First-principles data

- Rb4I3BrF4 (Amm2, orthorhombic), uniaxially strained by +1% along [001]: r²SCAN E(ε) − E(0) 0.446 meV per atom, longitudinal stress in uniaxial tension (+) or compression (−) 0.477 GPa
- Sn2PbSi (P-6m2, hexagonal), uniaxially strained by -3% along [0001]: HSEsol E(ε) − E(0) 8.794 meV per atom, longitudinal stress in uniaxial tension (+) or compression (−) -3.025 GPa
- Ba2WO5 (Pnma, orthorhombic), uniaxially strained by +1.2% along [100]: r²SCAN E(ε) − E(0) 0.709 meV per atom, longitudinal stress in uniaxial tension (+) or compression (−) 1.200 GPa
- Hg2Zn3Se4Te (R3m), +1% biaxial strain in the (0001) plane: Hartree-Fock E(ε) − E(0) 1.852 meV per atom, average in-plane stress (tensile positive) 0.997 GPa
- GaGeO3 (P-31m, trigonal), uniaxially strained by -2.4% along [11-20]: PBEsol E(ε) − E(0) 4.762 meV per atom, longitudinal stress in uniaxial tension (+) or compression (−) -5.004 GPa
- HfSnPtSe6 (R3), -2.4% biaxial strain in the (0001) plane: r2SCAN+rVV10 E(ε) − E(0) 11.23 meV per atom, average in-plane stress (tensile positive) -3.079 GPa
- AgHS (Aem2, orthorhombic), biaxially strained by +0.75% in the (100) plane: LDA (remark: doubtful: it relaxed to a cell whose proportions differ from the given one's by over 8%) E(ε) − E(0) 0.098 meV per atom, average in-plane stress (tensile positive) 0.108 GPa
- low-pressure Mg3BN3, uniaxially strained by +1.5% along [1-100]: mBEEF E(ε) − E(0) 0.983 meV per atom, longitudinal stress in uniaxial tension (+) or compression (−) 1.911 GPa